Simulation summary

Compound; Case; Theory; Remark; non-dissociative adsorption energy (negative if bound) [eV]
dehydrated a-SiO2 (1.4 free OH nm⁻², strained and exposed Si); "HfCl4 adsorbed on a full inhibitor layer of butanethiol (bound by BuSH → C4H9S* + H*; 0.7 per nm²), 1.45 nm² cell"; r2SCAN+rVV10; "not checked against measurements; one patch of a glass that a learned potential made; the slab has a lower form"; -1.05